Computed values

r2SCAN gives Ag2InZr (P4mm) a density of states within about 0.2 eV of the Fermi energy of 0.559 states/eV per atom, an average Fermi velocity of 4.838 10⁵ m/s, a direction-averaged Drude plasma frequency of 4.900 eV, an intraband plasma frequency ω_p (E ∥ ab) of 4.834 eV, a c-axis unscreened plasma energy of 5.029 eV and a direction-averaged ρλ of 12.51 10⁻¹⁶ Ω m². PBEsol gives Ca2CdSe2Te2Zn (Pmm2) a calculated band-gap energy of 1.04 eV. HSEsol predicts that MoTi3 (Imma) has a calculated band-gap energy of 0.00 eV. PBEsol gives CoNiZr2 (P2_1/m) ((001) biaxial strain, ε = -1%) (remark: without LO-TO splitting) a highest-frequency Γ mode without LO–TO splitting of 227 cm^-1.